Calculated properties

| formula | space group | case | method | remark | result |
|---|---|---|---|---|---|
| Ca2AlOsO6 | P21/c | (112) surface | r2SCAN | - | VBM depth below vacuum 4.8 eV |
| CuNiFeSnO5 | Pmn21 | - | r2SCAN+U | - | bulk modulus B 169 GPa |
| (C<sub>6</sub>H<sub>16</sub>O<sub>3</sub>N<sub>2</sub>)Cl<sub>2</sub>·H<sub>2</sub>O | P1, No. 1 | - | r2SCAN+rVV10 | - | bulk modulus B 19 GPa |
| MgSbTe | Cm, No. 8 | - | r2SCAN+rVV10 | - | ρ<sub>calc</sub> 4.66 g/cm^3; decomposition energy (negative if stable) 220 meV per atom; atomization energy per atom 2.84 eV atom⁻¹ |
| SrTa<sub>2</sub>H<sub>6</sub> (strontium tantalum hydride) | Fd-3m, No. 227 | (1 1 1) facet | r2SCAN | perhaps lowered by a distortion | γ<sub>surf</sub> 1.2 J m⁻² |
| Li<sub>6</sub>LaAs<sub>3</sub> (lithium lanthanum arsenide) | Pnma, No. 62 | - | r2SCAN | - | calculated band gap E<sub>g</sub> 1.1 eV |
| ZrV<sub>4</sub>As<sub>2</sub> (zirconium vanadium arsenide) | P4<sub>2</sub>/mnm, No. 136 | - | PBEsol | - | ΔE<sub>f</sub> -0.5 eV atom⁻¹ |
| Y<sub>3</sub>WN<sub>5</sub> (yttrium tungsten nitride) | Pnma, No. 62 | - | PET-MAD, harmonic, on a structure that the potential relaxed and DFT didn't | - | lowest zone-center optical phonon frequency (MLIP, imaginary shown as negative) 27 cm⁻¹; ω<sub>max</sub>(Γ) (MLIP, no LO-TO splitting) 915 cm⁻¹; lowest phonon frequency at cell-doubling wavevectors from a machine-learning potential (negative if imaginary) 14 cm⁻¹; most negative phonon frequency (MLIP, 0 if no imaginary modes) 0 cm⁻¹; maximum phonon frequency (machine-learning potential) 917 cm⁻¹; ⟨ω<sub>ph</sub>⟩ (ML potential) 341 cm⁻¹ |